PBE predicts that a sheet of Hf3ZrS4Se4 (Pm) (2 layers) has a harmonic average of the effective mass of holes over crystal directions of 0.209 m₀.

PBE gives YScTaNbO8 (P2, monoclinic) (remark: doubtful) a harmonic average of the effective mass of holes over crystal directions of 3.027 m₀.

rev-vdW-DF2 predicts that a two-dimensional crystal of PdSeO3 (P21/m, monoclinic) (1-layer) has a harmonic average of the effective mass of holes over crystal directions of 2.025 m₀.

PBEsol predicts that Pb2Bi2Fe2ZrTiO12 (C2, monoclinic) (remark: not the ground state; doubtful) has a harmonic average of the effective mass of holes over crystal directions of 2.127 m₀.